Calculated properties

Crystal; Case; Functional; Remark; ⟨d_M–F⟩ for μ_2-F at the lower-E_vac surface [Å]; Mean Bader (AIM) charge per F atom bonded to 2 cations at the face whose vacuum level lies lower [e]; ⟨d_M–O⟩ for μ_4-O at the lower-E_vac surface [Å]; Mean Bader (AIM) charge per O atom bonded to 4 cations at the face whose vacuum level lies lower [e]; Mean length of the bonds from μ_2-OH to cations on the lower-vacuum-level face [Å]; Mean q_Bader of OH bound to 2 cations (face with lower E_vac) [e]
a free-standing (010) film of 6 cation layers cut from polar orthorhombic (Pca21) ZrO2; polar axis c, with 2 HF taken up on each face per 27 Å² cell; r²SCAN+rVV10; "not checked against measurements; sensitive to the arrangement of H"; 2.23; -0.78; 2.21; -1.33; 2.18; -0.64